1. monoclinic ZrSe₃ in #11, uniaxial strain ∥ [100]: +0.75%: r2SCAN+D3(BJ) longest Se–X distance (X = first-shell neighbor) 2.899 angstrom, average transverse strain -0.117 %
2. monoclinic Zr₅Te₂Se₂ in #12, ε_biax = +2% in the (100) plane: DFT-LDA longest Se–X distance (X = first-shell neighbor) 2.820 angstrom, (100) out-of-plane strain -1.689 %
3. monoclinic HfPtSe₄ in #10, ε_biax = +1.2% in the (100) plane: PBE+D3(BJ) longest Se–X distance (X = first-shell neighbor) 2.678 angstrom, (100) out-of-plane strain -1.111 %
4. orthorhombic TaW₂ReSe₈ in #25, uniaxial strain ∥ [001]: +0.8%: PBE+D3(BJ) longest Se–X distance (X = first-shell neighbor) 2.572 angstrom, average transverse strain -0.144 %
5. TaNSe in P21/c, -1.6% uniaxial strain along [010]: r2SCAN meta-GGA longest Se–X distance (X = first-shell neighbor) 3.484 angstrom
6. Se in P21/c, -0.5% biaxial strain in the (001) plane: r2SCAN+D3(BJ) longest Se–X distance (X = first-shell neighbor) 2.358 angstrom
7. monoclinic ordered MnSe₀.₅Te₀.₅ in #10, uniaxial strain ∥ [001]: -1.5%: r2SCAN meta-GGA longest Se–X distance (X = first-shell neighbor) 2.834 angstrom, average transverse strain 0.347 %
8. triclinic Te₅Se₇ in #1, ε_biax = -2% in the (001) plane: DFT (PBEsol) longest Se–X distance (X = first-shell neighbor) 2.697 angstrom, (001) out-of-plane strain 3.172 %
9. monoclinic ordered CdS₀.₂₅Se₀.₅Te₀.₂₅ in #6, ε_biax = +1% in the (001) plane: r2SCAN meta-GGA longest Se–X distance (X = first-shell neighbor) 2.695 angstrom, (001) out-of-plane strain -1.092 %
10. monoclinic Cd₃S₂Se in #12, ε_biax = -3.6% in the (001) plane: DFT (PBEsol) longest Se–X distance (X = first-shell neighbor) 2.801 angstrom, (001) out-of-plane strain 3.392 %
11. orthorhombic Rb₂Pd₃Se₄ in #70, ε_biax = +0.75% in the (001) plane: DFT (PBEsol) longest Se–X distance (X = first-shell neighbor) 2.462 angstrom, (001) out-of-plane strain -0.846 %
12. orthorhombic ZnSeO₃ in #61: DFT (PBEsol) longest Se–X distance (X = first-shell neighbor) 1.758 angstrom
13. ZnIn2Se4 in Aem2, -1.2% biaxial strain in the (001) plane: DFT (PBEsol) longest Se–X distance (X = first-shell neighbor) 2.650 angstrom, (001) out-of-plane strain 1.225 %
14. SnGe3Se3Te in Pm, -1.5% biaxial strain in the (001) plane: rev-vdW-DF2 longest Se–X distance (X = first-shell neighbor) 2.870 angstrom, (001) out-of-plane strain 0.781 %
15. monoclinic ordered GeSe₀.₃₇₅Te₀.₆₂₅ in #8, ε_biax = +3% in the (001) plane: r2SCAN meta-GGA longest Se–X distance (X = first-shell neighbor) 3.401 angstrom, (001) out-of-plane strain -2.351 %
16. Mo3WSe8 in Imm2: PBE+D3(BJ) longest Se–X distance (X = first-shell neighbor) 2.534 angstrom
17. orthorhombic Cu₂WS₂Se₂ in #42, uniaxial strain ∥ [010]: +1.6%: PBE+D3(BJ) longest Se–X distance (X = first-shell neighbor) 2.444 angstrom, average transverse strain -0.471 %
18. monoclinic TaPt₃S₂Se₆ in #6, ε_biax = -1% in the (010) plane: PBE+D3(BJ) longest Se–X distance (X = first-shell neighbor) 3.100 angstrom, (010) out-of-plane strain 0.472 %
19. PbMg5S3Se3 in Cm, at 8 GPa: r2SCAN meta-GGA longest Se–X distance (X = first-shell neighbor) 2.710 angstrom, relative change in volume ΔV/V0 -16.77 %
20. monoclinic ordered Zr₀.₅Ti₀.₅SeTe in #10, ε_biax = -2.4% in the (001) plane: PBE+D3(BJ) longest Se–X distance (X = first-shell neighbor) 2.652 angstrom, (001) out-of-plane strain 1.216 %
21. orthorhombic Cu₂GeSe₃, ε_biax = -0.5% in the (001) plane: r2SCAN meta-GGA longest Se–X distance (X = first-shell neighbor) 2.502 angstrom
22. orthorhombic PbSnSSe in #25, uniaxial strain ∥ [001]: -3%: DFT (PBEsol) longest Se–X distance (X = first-shell neighbor) 2.986 angstrom, average transverse strain 0.877 %
23. orthorhombic Cu₂SeBr₂ in #47, at 4 GPa: r2SCAN+D3(BJ) longest Se–X distance (X = first-shell neighbor) 2.341 angstrom, relative change in volume ΔV/V0 -14.18 %
24. α-GeSe: rev-vdW-DF2 longest Se–X distance (X = first-shell neighbor) 2.611 angstrom
25. monoclinic PbGe₃Se₄ in #8, ε_biax = +1% in the (010) plane: DFT (PBEsol) longest Se–X distance (X = first-shell neighbor) 3.199 angstrom, (010) out-of-plane strain -0.548 %
26. Cu3VSe2S2 in Cmm2, -2.4% biaxial strain in the (010) plane: r2SCAN meta-GGA longest Se–X distance (X = first-shell neighbor) 2.416 angstrom, (010) out-of-plane strain 1.781 %
27. SiSe2 in Ibam, -2.4% uniaxial strain along [001]: PBE+D3(BJ) longest Se–X distance (X = first-shell neighbor) 2.292 angstrom, average transverse strain 0.345 %
28. ZnHgSeTe in Pmm2, +1% biaxial strain in the (100) plane: DFT (PBE) longest Se–X distance (X = first-shell neighbor) 2.742 angstrom, (100) out-of-plane strain -0.806 %
29. orthorhombic Hf₂SnSe₆ in #71: DFT (PBE) longest Se–X distance (X = first-shell neighbor) 3.091 angstrom
30. orthorhombic Mg₇PbSe₆Te₂ in #38, uniaxial strain ∥ [001]: -1.2%: DFT (PBEsol) longest Se–X distance (X = first-shell neighbor) 2.603 angstrom, average transverse strain 0.514 %
31. monoclinic ordered SnS₁.₅Se₀.₅ in #11, ε_biax = -2.25% in the (001) plane: PBE+D3(BJ) longest Se–X distance (X = first-shell neighbor) 2.683 angstrom, (001) out-of-plane strain 1.978 %
32. orthorhombic Sn₃SSe₂ in #65: DFT (PBEsol) longest Se–X distance (X = first-shell neighbor) 3.023 angstrom